Simulation summary

Calculations on bis(ethylcyclopentadienyl)ruthenium adsorbed on a full inhibitor layer of aniline (bound by aniline → C6H6N* + ½ H2; 1.9 per nm²), less one molecule per cell, on clean Ru(0001) (in-plane cell area 1.57 nm²) with r2SCAN+rVV10 yield a shortest C–Ru distance between the molecule and the surface (C in the molecule, Ru in the surface) of 2.17 angstrom, a min. d(Ru···Ru) between adsorbate and surface of 2.52 angstrom, a vertical position of the precursor's Ru atom relative to the topmost non-hydrogen atom of the unperturbed layer, positive above of 0.0 angstrom and a net Bader charge on the adsorbed molecule of -0.59 e.